First-principles data

Compound, System, Method, Remark, Theoretical Δ(E_C − E_V) on doping for the host-like band edges [eV]
"Tl-doped 3C-SiC (F-43m, 7.6×10²⁰ cm⁻³, 1.56% of C sites substituted)", "without spin-orbit coupling, periodic arrangement of neutral dopant atoms, undoped bulk r2SCAN cell dimensions", r2SCAN, not checked against measurements; its carriers are neither clearly free nor bound, 0.110
In2O3 (Ia-3) with Mo on 1.56% of the In sites (4.8×10²⁰ cm⁻³), "periodic array of neutral dopants, site beside 6 O, at the undoped r2SCAN lattice, site symmetry -3, no spin-orbit coupling", LAK on r2SCAN geometries, "the same calculation in HSE06 missed its lab check; another form is close in energy, and other methods may prefer it; dopant states pin the Fermi level, so the carrier count is an estimate", 0.041
"Al:CdS in the wurtzite (P6₃mc) structure at [Al] = 2.8×10²⁰ cm⁻³, i.e. 1.39% of the Cd sites", "periodically arranged neutral impurities, cell dimensions from r2SCAN+rVV10 for the undoped crystal, no spin-orbit interaction", r2SCAN, the same calculation in HSE06 missed its lab check, -0.005
InSb (F-43m) with Si on 1.56% of the In sites (2.3×10²⁰ cm⁻³), "periodic array of neutral dopants, at the undoped r2SCAN+rVV10 lattice, no spin-orbit coupling", LAK on r2SCAN geometries, the same calculation in HSE06 missed its lab check, -0.081
carbon-doped GaAlAs2 (P-4m2) containing 3.4×10²⁰ cm⁻³ of substitutional C_As (1.56% of that sublattice), "ordered-alloy model without spin-orbit coupling, periodic arrangement of neutral dopant atoms, undoped bulk r2SCAN cell dimensions", LAK on r2SCAN geometries, the same calculation in HSE06 missed its lab check, -0.025
F-43m GaP with [O_P] = 1.5×10²¹ cm⁻³ (6.25% of P sites), "without spin-orbit coupling, periodic arrangement of neutral dopant atoms, undoped bulk r2SCAN cell dimensions", r2SCAN, not checked against measurements, 0.248
lead-doped Si3Ge (P-4m2) containing 3.8×10²⁰ cm⁻³ of substitutional Pb_Si (1.04% of that sublattice), "ordered alloy, periodic neutral dopants, site beside 2 Si and 2 Ge, undoped r2SCAN lattice, site symmetry mm2, no SOC", LAK on r2SCAN geometries, "the same calculation in HSE06 missed its lab check; another form is close in energy, and other methods may prefer it", -0.045
Re-doped 2H-MoS2 (P63/mmc) with 2% of Mo sites substituted (3.7×10²⁰ cm⁻³), "layered bulk, neutral dopants in a periodic supercell, undoped r2SCAN+rVV10 lattice parameters, without SOC", r2SCAN on r2SCAN+rVV10 geometries, the same calculation in HSE06 missed its lab check, -0.013
α-Ga2O3 (R-3c) with H on 1.04% of the O sites (6.5×10²⁰ cm⁻³), "periodic array of neutral dopants, at the undoped r2SCAN lattice, no spin-orbit coupling", TASK on r2SCAN geometries, the same calculation in HSE06 missed its lab check, 0.066
4H polytype of SiC (P6₃mc) with lead substituted for 2.78% of its carbon atoms (1.3×10²¹ dopants per cm³), "ordered neutral h-site dopants, 4 Si neighbors, undoped-host lattice (r2SCAN), site sym. 3m, w/o SOC", HSE06 on r2SCAN geometries, "this method missed its lab check; another form is close in energy, and other methods may prefer it; other states lie between the host-like edges", 0.154
γ-InSe (R3m) with Cd on 3.12% of the In sites (5.3×10²⁰ cm⁻³), "bulk layered crystal, periodic array of neutral dopants, site beside 3 Se and 1 In (in its layer's lower half, along z), at the undoped r2SCAN+rVV10 lattice, site symmetry 3m, no spin-orbit coupling", HSE06 on r2SCAN+rVV10 geometries, "this method missed its lab check; another form is close in energy, and other methods may prefer it", -0.070
"Al-doped InP (F-43m, 3.1×10²⁰ cm⁻³, 1.56% of In sites substituted)", "periodically arranged neutral impurities, cell dimensions from r2SCAN+rVV10 for the undoped crystal, no spin-orbit interaction", LAK on r2SCAN geometries, the same calculation in HSE06 missed its lab check, 0.011
Mo-doped 2H-WSe2 (P63/mmc) with 4.17% of W sites substituted (6.7×10²⁰ cm⁻³), "layered bulk, neutral dopants in a periodic supercell, undoped r2SCAN+rVV10 lattice parameters, without SOC", TASK on r2SCAN+rVV10 geometries, the same calculation in HSE06 missed its lab check, -0.009
ZnTe (F-43m) with In on 1.56% of the Zn sites (2.8×10²⁰ cm⁻³), "periodic array of neutral dopants, at the undoped r2SCAN+rVV10 lattice, no spin-orbit coupling", LAK on r2SCAN geometries, not checked against measurements; other states lie between the host-like edges, -0.021
ZnO:Y (P6₃mc) with [Y] = 5.9×10²⁰ cm⁻³ (1.39% of Zn sites), "without spin-orbit coupling, periodic arrangement of neutral dopant atoms, undoped bulk r2SCAN cell dimensions", TASK on r2SCAN geometries, the same calculation in HSE06 missed its lab check, 0.005
"Cd-doped InSb (F-43m, 4.5×10²⁰ cm⁻³, 3.12% of In sites substituted)", "periodically arranged neutral impurities, cell dimensions from r2SCAN+rVV10 for the undoped crystal, no spin-orbit interaction", r2SCAN, the same calculation in HSE06 missed its lab check, 0.005